Calculated properties

* InAl2Cl7 (C2): DFT (r2SCAN) compression modulus 6 GPa
* KPb2Cl5 (P21/c): an optimally tuned hybrid (PBE-based) tuned SR EXX fraction 38.8 %, ⟨r²⟩ − ⟨r⟩² of the Wannier function used for tuning 1.83 Å²
* Ni2Pt3Ta4 (No. 65): DFT (r2SCAN) ΔH_f -0.55 eV/atom
* As6KTe2Th3Y4 (No. 166): DFT (r2SCAN) net spin moment 0.00 Bohr magnetons per atom
* TaZnGaAl (Pmmm): DFT (r2SCAN) ρ 9.38 g/cm3, ΔE vs. competing phases 121 meV per atom, crystal binding energy relative to isolated atoms 4.12 eV/atom, DOS at the Fermi level 0.37 per eV per atom
* NbO6V2 (No. 4): DFT (r2SCAN) theoretical VBM–CBM gap 0.00 eV
* ordered LaW0.5Mo0.5N3 (No. 7): DFT (r2SCAN) ρ 8.12 g/cm3, ΔE vs. competing phases 4 meV per atom
* C14Sc9V6 (No. 12), compare: mixture: DFT (LDA) DFT-LDA atomic volume 10.91 Å³ per atom, formation energy in the local density approximation -0.627 eV/atom
* Br2SiSr8Te5 (No. 139): r2SCAN+rVV10 rigidity modulus 22 GPa, tensile modulus 54 GPa
* Ba2HfS5 (P2): r2SCAN+rVV10 area-weighted mean surface energy from the Wulff construction 0.36 J m-2, proportion of the equilibrium particle surface occupied by the dominant facet type 60 %, equilibrium morphology flatness 2.53
* CuNa2O8S2 (No. 2), (011)-oriented surface: r2SCAN+U+rVV10 surface energy σ 0.35 J m-2
* CuS6ScTi2 (No. 8): DFT (r2SCAN) rigidity modulus 31 GPa, tensile modulus 78 GPa